Calculated properties

Cd2RuZn4 in I4/mmm
functional: PET-OMat-S (machine-learned potential)
v_t (polycrystal): 2.315 km s⁻¹
elastic Debye temperature θ_D: 296.9 K

C2Hf5N4V in P3m1, N_C⁰ (next to 3 Hf and 3 V), 48-atom host supercell
functional: r2SCAN
remark: doubtful: the cells may differ in a second way, such as a distortion that only some of them made, so their differences needn't come from the stated change
largest host-atom relaxation distance: 0.147 Å

NiCu2Sn4 in R-3m
functional: r2SCAN
N(E) within ~0.4 eV of E_F: 0.383 states/eV per atom

Au2SbSn in R3m
functional: MACE-MPA-0 (machine-learned potential)
G_Hill: 9.38 GPa
isotropic Young's modulus in the Voigt–Reuss–Hill (VRH) scheme: 26.88 GPa
C11: 73.50 GPa
C12: 59.75 GPa
C13: 63.94 GPa
C33: 82.11 GPa

Ca2GaSrZn8 in R-3m
functional: PET-OMat-S (machine-learned potential)
G_Hill: 21.80 GPa
isotropic Young's modulus in the Voigt–Reuss–Hill (VRH) scheme: 56.66 GPa
C11: 77.04 GPa
C12: 39.68 GPa
C13: 31.99 GPa
C33: 65.81 GPa

AsScTeY in R3m
functional: r2SCAN+D3(BJ)-ATM
formation enthalpy: -1.64 eV per atom

Ca4Ga8Ge3Sn in I4/mmm
functional: PBEsol
average volume per atom: 20.0 Å^3/atom

Hg3STe2 (100) in Cmc2_1, d_slab = 6.7 Å
functional: PBEsol
electron affinity: 4.22 eV

BaBrClH in Pm
functional: PET-MAD-S 1.6 (machine-learned potential)
average volume per atom: 27.0 Å^3/atom

Ag2SnTe4Ti in Fmm2
functional: PBEsol
remark: doubtful: the gap is so narrow that the bands may be crossed or inverted
calculated band gap: 0.07 eV

Zr4AsN2S in P-6m2
functional: PBEsol
remark: without LO-TO splitting
highest Γ-point phonon frequency: 512 cm^-1

YRh2Sn in P63/mmc, In substituting for Sn, 1 in 8
functional: HSE06
substitution energy: 0.62 eV